Cd4SeTe3 [P-4m2]; DFT (PBE); elastic Debye temperature: 160.6 K
Ba<sub>3</sub>ZrTi<sub>2</sub>O<sub>9</sub> [Amm2, orthorhombic], uniaxially strained by -3% along [100]; DFT (PBEsol); calculated smallest direct gap: 2.957 eV